W0.25Rh0.75O2 (space group P42/mnm), random alloy by r2SCAN+U → average W–O nearest-neighbor distance 1.95 Å, average Rh–O nearest-neighbor distance 2.00 Å
In1.5Sc4.5WO12 (space group R-3), random alloy by r2SCAN → average In–O nearest-neighbor distance 2.18 Å, average Sc–O nearest-neighbor distance 2.14 Å
Zr₀.₇₅V₀.₂₅N (space group Fm3̄m), substitutionally disordered alloy by r2SCAN → average V–N nearest-neighbor distance 2.23 Å, average Zr–N nearest-neighbor distance 2.27 Å
Sc₂S₁.₅Se₁.₅ (space group Fddd), substitutionally disordered alloy by r2SCAN → average Sc–S nearest-neighbor distance 2.60 Å, average Sc–Se nearest-neighbor distance 2.69 Å